Calculations on CuZn3O4 (space group Cm) with GGA-PBEsol yield an average DOS within approximately ±0.2 eV of the Fermi level of 0.392 states/eV per atom, a spin polarization around the Fermi energy of -54.00 % and a largest atomic spin magnetic moment of 0.532 Bohr magnetons.

Calculations on SiO2 (space group P6322) (+1.5% biaxial strain in the (11-20) plane) with GGA-PBE yield a lattice parameter a of 5.156 Å, a c-axis lattice parameter of 8.758 Å, a theoretical density of 1.996 g cm⁻³, an average nearest-neighbor distance of 1.626 Å, a smallest first-neighbour distance of silicon of 1.625 Å and a longest Si bond length in the first coordination shell of 1.629 Å. Experimentally, unstrained SiO2 (phase not stated) has a density of 2.65 g/cm³ (crystalline). Experimentally, unstrained SiO2 (β-tridymite (intermediate), P6322) has a = 5.01 Å.

With PW91, we obtain for Zn<sub>3</sub>LiB (space group P6/mmm, #191) (external pressure of 12 GPa) a calculated band gap of 0.00 eV.

With GGA-PBE, we obtain for a 2D slab of Zr<sub>2</sub>Se<sub>3</sub>Te an E<sub>vac</sub> − E<sub>VBM</sub> of 5.66 eV.

Calculations on Zn<sub>2</sub>CuAg (space group P4/mmm, #123) (uniaxial strain ε = +3% along [110]) with GGA-PBEsol yield a volume per atom of 13.8 Å^3/atom.

Calculations on paraelectric NbLiO<sub>3</sub> (+3% equibiaxial strain in (0001), other strain components zero) with rev-vdW-DF2 yield a total energy per atom referenced to zero strain of 19.93 meV per atom and a mean biaxial stress (tension positive) of 8.583 GPa.

With GFN1-xTB (tight binding), we obtain for SnSi<sub>3</sub>Ge<sub>4</sub> (space group Amm2, #38) (-2% equibiaxial strain in (010)) a total energy per atom referenced to zero strain of 7.731 meV per atom and a mean biaxial stress (tension positive) of -2.545 GPa.

Calculations on Mg2CdPb (space group Pmm2) with MACE-MPA-0 (machine-learned potential) yield a bulk modulus B of 36 GPa.

With PBEsol+D3, we obtain for Si<sub>2</sub>GeO<sub>6</sub> (space group C222, #21) (external pressure of 7.5 GPa) a calculated band gap of 4.86 eV.

Calculations on Al<sub>4</sub>Ga<sub>4</sub>P<sub>3</sub>As<sub>5</sub> (space group Pm, #6) (uniaxial strain ε = +0.8% along [010]) with PET-OMat-S (machine-learned potential) yield a total energy per atom referenced to zero strain of 0.462 meV per atom and a uniaxial stress (tension positive) of 0.836 GPa.

Calculations on CuCo<sub>6</sub> (space group P-3m1, #164) with PET-OMat-S (machine-learned potential) (remark: without LO-TO splitting) yield an ω<sub>max</sub>(Γ) of 294 cm-1.

With rVV10, we obtain for V<sub>2</sub>Pb<sub>2</sub>Te<sub>5</sub> (space group P-3m1, #164) a volume per atom of 30.4 Å^3/atom.